Computed values

## Zr2PdAuGa2 (space group P3m1), P3m1 order with 50% unlike pairs
HSE results
DOS within ~0.4 eV of EF: 0.433 states/eV per atom

## L10 PtFe (space group P4/mmm, no. 123)
WC results
remark: not the ground state
computed energy gap: 0.0 eV

## cubic Mg2Ge, +2% (111) biaxial strain, out-of-plane dimension fixed
MN12-SX results
computed lowest direct band-gap energy E_dir: 0.844 eV
experiment: unstrained Mg2Ge (antifluorite, Fm-3m): smallest direct gap 1.64 eV (E0 transition at k = 0, tentative assignment, electroreflectance)

## Y2AlCo3 (space group R-3m, no. 166)
PET-OMat-S (machine-learned potential) results
E_form: -0.3 eV per atom

## VNi5 (space group Cmmm, no. 65), uniaxial [001] strain of -3%
SevenNet-0 (machine-learned potential) results
strain energy per atom: 3.576 meV atom⁻¹
tension-positive uniaxial stress: -3.372 GPa

## BaTaAs2 (space group P63/mmc, no. 194)
SevenNet-l3i5 (machine-learned potential) results
bulk modulus: 66 GPa

## Ti6C5Se (space group C2/m, no. 12)
r²SCAN results
mass density: 5.199 g/cm3
mean distance to the closest neighbouring atom: 2.123 Å
length of lattice vector a: 5.528 Å
cell length b: 9.541 Å
lattice parameter c: 5.489 Å
β (conventional cell): 109.9 deg

## LaSnO (space group P4/nmm)
HSE results
E_form: -2.3 eV per atom

## CrSCl (space group Pmmn, no. 59)
v2-sregTM results
largest local magnetic moment (spin contribution): 2.917 μ_B

## Rh3PtAl4 (space group Pmmm)
r²SCAN results
E_form: -1.1 eV per atom

## La2AlSi (space group Amm2, no. 38)
GGA-PBEsol results
DOS within ~0.2 eV of EF: 0.750 states/eV per atom

## MgCeNi2P2 (space group P-3m1, no. 164)
PBEsol+U results
average volume per atom: 15 Å3/atom